Simulation summary

Ba2RuInO6 (Fm-3m) / GGA-PBEsol (remark: not the ground state) / formation enthalpy -2.01 eV/atom
S2Te2WZr (P3m1, No. 156), on the lattice of TiWS2Te2 / r2SCAN+rVV10 / average DOS within approximately ±0.2 eV of the Fermi level 0.443 states/eV per atom
PSSc (P4/nmm, No. 129), on the lattice of ScAsS / HSE06 (remark: doubtful) / softest optical mode frequency at q = 0 (negative if unstable) -564.0 cm⁻¹
Cs2K2Mg4SbAs3 (I4mm), +1.5% biaxial strain in the (001) plane, other dimensions held / HSE06 / calculated smallest valence-to-conduction band gap at the same k-point 1.601 eV / E(ε) − E(0) 2.748 meV/atom / average in-plane stress (tensile positive) 0.915 GPa
HfPtO4 (I41md) / HSEsol / elastic-constant Debye temperature TD 444.5 K
Al4Cu3Rh (P4/mmm, No. 123) / MACE-MPA-0 (machine-learned potential) / single-crystal elastic constant C44 81.14 GPa / Poisson's ratio νH in the Hill approximation 0.358 / longitudinal sound velocity vl (polycrystalline) 5.525 km s⁻¹ / aggregate shear-wave velocity VS 2.600 km s⁻¹ / elastic-constant Debye temperature TD 368.5 K
As4BeCdGe2 (I-4, No. 82), +2% uniaxial strain along [001] / HSE06 / volume per atom 22.6 Å³ per atom
Ag3Cs3P2 (R-3m, No. 166) / GGA-PBEsol / bulk modulus B0 24 GPa
La3In2 (Immm) / HSE06 / volume per atom 32.4 Å³ per atom
LiPt2Y (I4/mmm, No. 139), on the lattice of YPt2Cu / r²SCAN / phonon-induced electrical resistivity parallel to the basal plane at 300 K 17.48 μΩ·cm / c-axis resistivity due to electron-phonon scattering at 300 K 23.39 μΩ·cm / total EPC strength λ 0.482 / electron mean free path at 300 K 6.956 nm
Li2STe3Tl2 (C2, No. 5) / mBEEF / calculated band gap Eg 1.02 eV
As2Ga2InP (I-4m2, No. 119) / r²SCAN / volume per atom 23.7 Å³ per atom